Calculated properties

| compound | symmetry | case | theory | remark | result |
|---|---|---|---|---|---|
| Ag2CuAl2 | R3m | (11-20) surface, 5.7 Å film | HISS | doubtful: it includes the strain energy of another functional's geometry | surface energy 0.98 J/m² |
| Ag₂MgSiSSe₃ | #8 | - | SevenNet-0+D3(BJ) (machine-learned potential) | - | formation energy -0.52 eV per atom |
| MoCr₅ZrP₄ | #38 | - | AM05 | - | net magnetic moment 0.11 μB per atom |
| Ge₇Si₂C₃ | #8 | neutral Si vacancy defect (site 2 of 2), 36-atom supercell | HSE06 hybrid DFT | - | density of states within about 0.4 eV of the Fermi level 0.109 states/eV per atom |
| ordered Hg₀.₅Zn₀.₅S | #122 | - | DFT-LDA | - | formation energy -0.59 eV per atom |
| Cu₂O₃ | #43 | Zn substitutional on Cu, sublattice concentration 1/12 | MACE-MPA-0 (machine-learned potential) | - | substitution energy -0.89 eV |
| (100) Rh₂PrSi₂ surface | #139 | 6.1 Å thick | PBEsol+U+SOC | - | net magnetic moment 0.43 μB per atom |
| Ni2CuAl4 | R3m | - | r2SCAN meta-GGA | - | formation energy -0.18 eV per atom |